Simulation summary

With r²SCAN+rVV10, we obtain for an unsupported (-111) nanosheet comprising 8 cationic layers of m-Hf$_{0.5}$Zr$_{0.5}$O$_2$ (P21/c) (interleaved Hf and Zr planes, each face modified by 4 replacement(s) of one O with 2 F per 44 Å² cell) (remark: the same calculation in HSE06 missed its lab check; the k-mesh can miss a band edge) a bulk-referenced ionization potential on the side with the higher vacuum level of 9.93 eV and an ionisation energy from the bulk band edge (face with the lower vacuum level) of 9.61 eV. With r²SCAN+rVV10, we obtain for a free-standing (100) film of 6 cation layers cut from antipolar orthorhombic (Pbca) ZrO2 (indexed on a 10.1 × 5.3 × 5.1 Å cell, with 2 HF taken up on each face per 27 Å² cell) (remark: not checked against measurements; sensitive to the arrangement of H; the k-mesh can miss a band edge) an ionization energy averaged over both surfaces of 8.05 eV, an electron affinity referenced to the mean vacuum level of the two surfaces of 3.57 eV and a theoretical band gap E$_g$ (counting any surface states) of 4.48 eV. Calculations on C2/m β-Ga$_2$O$_3$ as a free-standing (001) film of 6 cation layers (indexed on a 12.2 × 3.0 × 5.8 Å cell, 2×1 cell, with 1 × (O replaced by 2 F) on each face per 37 Å² cell) with r²SCAN+rVV10 (remark: the same calculation in HSE06 missed its lab check; the k-mesh can miss a band edge) yield an E$_{vac}$ − E$_{VBM}$(bulk) averaged over both surfaces of 8.59 eV. With one-shot HSE06 on r²SCAN+rVV10 orbitals and geometries, we obtain for an unsupported (111) nanosheet comprising 5 cationic layers of m-HfO$_2$ (P21/c) (equilibrium in-plane lattice, per-area values based on the as-cut area, adsorbate-free) (remark: not checked against measurements; the k-mesh can miss a band edge) an ionization energy averaged over both surfaces of 8.00 eV, an electron affinity referenced to the mean vacuum level of the two surfaces of 2.20 eV and a theoretical band gap E$_g$ (counting any surface states) of 5.80 eV. With one-shot HSE06 on r²SCAN+rVV10 orbitals and geometries, we obtain for an isolated GeO$_2$(100) slab of 6 cation planes built from the α-PbO$_2$-like Pbcn phase (indexed with a = 4.3 Å, b = 5.3 Å, c = 4.8 Å, no adsorbates) (remark: this method missed its lab check; the k-mesh can miss a band edge) an E$_{vac}$ − E$_{VBM}$(bulk) averaged over both surfaces of 10.11 eV.